| Crystal | Method | Remark | Index of refraction at 633 nm |
|---|---|---|---|
| amorphous N30Si70 (2.450 g/cc) | r²SCAN with HSE06's shift | a learned potential made the glass; this method failed a lab check: refractive index | 3.557 |